Q: What does PBEsol on r²SCAN geometries give for Hf migration by the vacancy mechanism in MoN (Pnma) (on Mo's site, paired with a vacancy of Mo, axes b < c < a, rich limits set by the pure elements or spontaneous vacancies, ignoring other compounds) (remark: the same calculation in r2SCAN missed its lab check; the perfect host can distort, which makes this less sure; a structure wasn't relaxed in its final electronic state; diffusion in real samples may be far faster)?
A: The Ea for diffusion, equilibrium cv, Mo-rich is 3.99 eV and the Ea for diffusion, equilibrium cv, N-rich is 2.92 eV.

Task: estimate the HSE06 on r²SCAN geometries result for an O atom (bonded to 1 In, 1 Ga and 2 Zn at 1.84 to 2.21 Å) in amorphous indium gallium zinc oxide with an atomic ratio of In:Ga:Zn = 2:1:2 (defect-free quenched configuration #6) (remark: such values missed their lab check; a learned potential made the glass).
Answer: ¹⁷O quadrupole coupling C_Q (eQV_zz/h) -2.48 MHz